Simulation summary

[revPBE] TlGaTe2, sheet, +1.5% uniaxial strain in its plane, at right angles to a shortest lattice vector, other dimensions held (remark: doubtful): E_vac − E_CBM = 3.97 eV